Calculated properties

Q: What does DFT-HSE06 give for Sr2PuO5 in C2/c, monoclinic?
A: The calculated band gap is 2.78 eV.

Q: What does DFT-r2SCAN give for the 99Ru Mössbauer spectrum of La4Ru2Ag in Cc, monoclinic?
A: The average Mössbauer isomer shift (IS) referenced to ruthenium metal is 0.09 mm/s.

Q: What does r²SCAN+rVV10 give for tetradymite-type Hf2PTe2 in R-3m, rhombohedral?
A: The Hf 5d partial density of states at the Fermi level per eV per Hf atom is 0.46, the P 3p partial density of states at the Fermi level per eV per P atom is 0.075, the Te 5s partial density of states at the Fermi level per eV per Te atom is 0.006 and the Te 5p partial density of states at the Fermi level per eV per Te atom is 0.18.

Task: estimate the DFT-r2SCAN result for LaMgRh2 in P4/mmm.
Answer: interband contribution to ε_2 at 0.5 eV 2.3, interband contribution to ε_2 at 0.75 eV 9.0, interband contribution to ε_2 at 1 eV 17, interband contribution to ε_2 at 1.25 eV 23, interband contribution to ε_2 at 1.5 eV 25 and interband contribution to ε_2 at 2 eV 27

Q: What does r²SCAN shifted to the HSE06 gap+SOC give for BiScO3 in R3c, rhombohedral?
A: The n(0) is 2.33, the high-frequency dielectric constant is 5.42, the n(589 nm) is 2.43, the zero-frequency electronic birefringence Δn(0) is 0.062, the birefringence at 589 nm is 0.080 and the Abbe number is 18.

Q: What does DFT-r2SCAN give for LaAg2 in Cmcm, orthorhombic?
A: The Ag–Ag nearest-neighbor distance is 2.96 angstrom and the shortest La–Ag bond length is 3.17 angstrom.

Task: estimate the DFT-r2SCAN result for SrPd4In8 in I4/mmm, tetragonal.
Answer: Pd NQCC (absolute value) 65.0 MHz and frequency of the uppermost Pd NQR line 19.5 MHz

Task: estimate the DFT-r2SCAN result for Ca6RhAu5 in Immm, orthorhombic.
Answer: lightness in the CIE L*a*b* color space 84, color coordinate a* -3, b* value 20 and chroma in the CIE L*a*b* colour space 20

Task: estimate the DFT-r2SCAN result for Rh2NiGe in Fmmm.
Answer: ħω_p (intraband, unscreened) 3.43 eV, lowest of the three principal unscreened plasma energies 3.08 eV, lowest plasmon frequency 17.40 eV, quasi-static Q_LSPR (−ε_1/ε_2) at 633 nm 0.03, solar absorptivity of the opaque material 39 % and luminous transmittance of a 10 nm thick film 17 %

Q: What does r²SCAN+rVV10 give for Cs3LiCu2Br8 in P-3m1?
A: The μ_0M is 0.051 T and the P(E_F) is -100 %.

Task: estimate the DFT-HSE06 result for Ba2CoSi2O7 in C2/c.
Answer: maximum absolute site-projected moment within Co spheres 2.53 Bohr magnetons

Task: estimate the r²SCAN+U result for Sr3Cr2NbO9 in P-3m1, trigonal.
Answer: maximum local spin magnetic moment μ_spin within a sphere 2.00 Bohr magnetons

Q: What does DFT-HSE06 give for Mn3Cr3Sb2O16 in Cm, monoclinic?
A: The calculated band gap is 0.95 eV.

Task: estimate the DFT-r2SCAN result for Y2Ti2Si2C in I4/mmm.
Answer: density ρ 4.41 g/cc

Task: estimate the DFT-r2SCAN result for Sr2Rh2Ge in C2/c, monoclinic.
Answer: interband contribution to ε_2 at 0.5 eV 30, interband contribution to ε_2 at 0.75 eV 27, interband contribution to ε_2 at 1 eV 25, interband contribution to ε_2 at 1.25 eV 22, interband contribution to ε_2 at 1.5 eV 21 and interband contribution to ε_2 at 2 eV 18

Q: What does DFT-r2SCAN give for Ba5SnGe2 in I4/mcm, tetragonal?
A: The Ba 5d partial density of states at the Fermi level per eV per Ba atom is 0.21, the Sn 5s partial density of states at the Fermi level per eV per Sn atom is 0.004, the Sn 5p partial density of states at the Fermi level per eV per Sn atom is 0.070, the Ge 4s partial density of states at the Fermi level per eV per Ge atom is 0.016 and the Ge 4p partial density of states at the Fermi level per eV per Ge atom is 0.18.

Task: estimate the DFT-r2SCAN result for Sr2Rh3Ge in R-3m, rhombohedral.
Answer: shortest Rh–Ge bond length 2.62 angstrom and shortest Sr–Rh bond length 3.00 angstrom

Q: What does DFT-r2SCAN give for Mg4Bi in I4/m, tetragonal?
A: The interband contribution to ε_2 at 3 eV is 9.0 and the interband contribution to ε_2 at 5 eV is 2.0.

Task: estimate the DFT-r2SCAN result for K2(H6TeO6)(NO3)2·2H2O in P21/c.
Answer: calculated band gap 3.94 eV

Q: What does DFT-r2SCAN give for LiTlZnSe2 in C2/m?
A: The electron effective mass m_n* (density of states) is 0.55 m_e, the effective density of states for electrons at T = 300 K is 1e+19 cm⁻³, the energy difference between the first and second conduction bands is 0.26 eV, the hole effective mass m_h* is 0.70 m_e, the m*_DOS,h is 1.0 m_e and the 300 K effective density of valence-band states N_V is 2.5e+19 cm⁻³.

Task: estimate the DFT-HSE06 result for Rb3BP2 in C2/c, monoclinic.
Answer: calculated minimum direct band gap 2.58 eV and calculated energy gap including spin-orbit interaction 2.42 eV

Task: estimate the DFT-r2SCAN result for orthorhombic antiperovskite Ca3GeO in Pnma, orthorhombic.
Answer: density ρ 3.32 g/cc

Task: estimate the DFT-r2SCAN result for Sr5Au6 in Cmmm, orthorhombic.
Answer: lightness in the CIE L*a*b* color space 71, color coordinate a* 2, b* value 0.00 and chroma in the CIE L*a*b* colour space 2

Task: estimate the r²SCAN shifted to the HSE06 gap result for CuAuSe2S2 in P2_1/m, monoclinic.
Answer: n(0) 3.49, high-frequency dielectric constant 12.2, n(589 nm) 4.48, zero-frequency electronic birefringence Δn(0) 0.466, birefringence at 589 nm 1.463 and threshold energy for direct absorption of 1 per micrometer 1.47 eV